Computed values

Within r²SCAN, a C–H defect pair (C_O–H_i) in quartz (silica) (P3_221) (net charge +1 e) (remark: such values missed their lab check) is found to have an initial-state O 1s core-level binding energy shift relative to the pristine crystal for an atom 3.0 Å from the defect center (higher value of 2 inequivalent site types at that distance) of 1.46 eV, an initial-state ΔBE(O 1s) vs. defect-free crystal (single atom at r = 3.2 Å from defect center) of 1.26 eV and an initial-state ΔBE(O 1s) vs. defect-free crystal (single atom at r = 3.3 Å from defect center) of 1.13 eV.
Ti on Hf's site next to a vacancy of O in monoclinic HfO2 (P21/c) (charge +2, on the O site with 3 Hf at 2.04 to 2.14 Å) was studied in r²SCAN (remark: such values missed their lab check), where its initial-state ΔBE(O 1s) vs. defect-free crystal (single atom at r = 1.9 Å from defect center) equals 0.81 eV, its initial-state ΔBE(O 1s) vs. defect-free crystal (single atom at r = 2.0 Å from defect center) equals 0.89 eV, its initial-state ΔBE(O 1s) vs. defect-free crystal (single atom at r = 2.2 Å from defect center) equals 0.59 eV, its initial-state ΔBE(O 1s) vs. defect-free crystal (single atom at r = 2.3 Å from defect center) equals 0.31 eV, its initial-state O 1s core-level binding-energy shift relative to the perfect crystal (single atom 2.9 Å from the defect center, lower value of the 2 inequivalent sites at that distance) equals 0.59 eV and its initial-state O 1s core-level binding energy shift relative to the pristine crystal for an atom 2.9 Å from the defect center (higher value of 2 inequivalent site types at that distance) equals 0.89 eV.